Formula  Symmetry  System  Theory  a-axis κph within one 100 nm crystallite [W m-1 K-1]  Lattice contribution to the thermal conductivity along b within one grain of size 100 nm [W m-1 K-1]  Lattice thermal conductivity κL of an individual 100 nm crystallite along the c axis [W m-1 K-1]
Li3BN2  P21/c  at 300 K  r2SCAN  2.6  1.9  2.5